r2SCAN gives Ge3 Ir5 Sr1 (Pnma, no. 62) a density of 14.20 g/cm³, an energy above competing phases of 52 meV/atom, a cohesive energy of 5.87 eV/atom and a states at Fermi level of 0.28 per eV per atom.